According to r2SCAN+rVV10, H<sub>8</sub>N<sub>3</sub>O<sub>2</sub>P (P2<sub>1</sub>/c, #14) has an elastic constant (C44) of 9.7 GPa, an elastic constant (C55) of 7.7 GPa, an elastic constant (C66) of 11.9 GPa, an elastic constant (C15) of 6.8 GPa, an elastic constant (C25) of 3.0 GPa and an elastic constant (C35) of -1.7 GPa.
At the r2SCAN level, LaAl8 (I4/mmm) shows an elastic constant (C11) of 99.5 GPa, an elastic constant (C12) of 39.6 GPa, an elastic constant (C13) of 54.6 GPa, an elastic constant (C33) of 93.4 GPa, an elastic constant (C44) of 34.1 GPa and an elastic constant (C66) of 14.7 GPa.
At the r2SCAN+rVV10 level, CrSiSe3 (R-3) shows an elastic constant (C15) of -4.2 GPa.
At the r2SCAN+rVV10 level, C<sub>4</sub>H<sub>10</sub>N<sub>4</sub>O<sub>6</sub> (P2<sub>1</sub>/c, #14) shows an elastic constant (C44) of 4.5 GPa, an elastic constant (C55) of 19.5 GPa, an elastic constant (C66) of 10.5 GPa, an elastic constant (C15) of 18.1 GPa, an elastic constant (C25) of 12.3 GPa and an elastic constant (C35) of 4.7 GPa.
According to r2SCAN+U, FeO<sub>6</sub>SbTi (P4<sub>2</sub>nm, #102) has an elastic constant (C11) of 274 GPa, an elastic constant (C12) of 179 GPa, an elastic constant (C13) of 154 GPa, an elastic constant (C33) of 444 GPa, an elastic constant (C44) of 111 GPa and an elastic constant (C66) of 211 GPa.
According to r2SCAN, As<sub>4</sub>Ca<sub>3</sub>Cu<sub>2</sub>Fe<sub>2</sub> (P2/c, #13) has an elastic constant (C46) of 5.1 GPa.
At the r2SCAN level, Pt2Ge (I4/mmm) shows an elastic constant (C11) of 265 GPa, an elastic constant (C12) of 204 GPa, an elastic constant (C13) of 161 GPa, an elastic constant (C33) of 224 GPa, an elastic constant (C44) of 52.7 GPa and an elastic constant (C66) of 138 GPa.
At the r2SCAN level, Ca3Mg2Al9 (Immm) shows an elastic constant (C44) of 40.3 GPa, an elastic constant (C55) of 34.7 GPa and an elastic constant (C66) of 47.2 GPa.
At the r2SCAN level, Cs2RbYF6 (Fm-3m) shows an elastic constant (C11) of 72.2 GPa, an elastic constant (C12) of 12.0 GPa and an elastic constant (C44) of 5.6 GPa.
According to r2SCAN, AuLaSi<sub>3</sub>Sr (Fmmm, #69) has an elastic constant (C11) of 190 GPa, an elastic constant (C12) of 40.0 GPa, an elastic constant (C13) of 55.9 GPa, an elastic constant (C22) of 120 GPa, an elastic constant (C23) of 39.7 GPa and an elastic constant (C33) of 186 GPa.
According to r2SCAN, NbPdPtRh (I-4m2, #119) has an elastic constant (C11) of 327 GPa, an elastic constant (C12) of 216 GPa, an elastic constant (C13) of 203 GPa, an elastic constant (C33) of 366 GPa, an elastic constant (C44) of 136 GPa and an elastic constant (C66) of 156 GPa.
At the r2SCAN level, CaNi<sub>8</sub>Y<sub>3</sub> (R3m, #160) shows an elastic constant (C11) of 187 GPa, an elastic constant (C12) of 92.3 GPa, an elastic constant (C13) of 86.6 GPa, an elastic constant (C33) of 195 GPa, an elastic constant (C44) of 40.8 GPa and an elastic constant (C14) of -9.4 GPa.
At the r2SCAN level, CoYZn (C2/m, #12) shows an elastic constant (C44) of 31.6 GPa, an elastic constant (C55) of 32.2 GPa, an elastic constant (C66) of 29.9 GPa, an elastic constant (C15) of -1.5 GPa, an elastic constant (C25) of 17.4 GPa and an elastic constant (C35) of -12.7 GPa.
At the r2SCAN level, C<sub>2</sub>Cl<sub>10</sub>Sc<sub>7</sub> (C2/m, #12) shows an elastic constant (C46) of -2.5 GPa.
According to r2SCAN, CaCoOS (P6<sub>3</sub>mc, #186) has an elastic constant (C11) of 140 GPa, an elastic constant (C12) of 59.1 GPa, an elastic constant (C13) of 54.2 GPa, an elastic constant (C33) of 100 GPa and an elastic constant (C44) of 38.8 GPa.
According to r2SCAN, Hf4RhAl (I422) has an elastic constant (C11) of 193 GPa, an elastic constant (C12) of 118 GPa, an elastic constant (C13) of 100 GPa, an elastic constant (C33) of 188 GPa, an elastic constant (C44) of 47.7 GPa and an elastic constant (C66) of 28.1 GPa.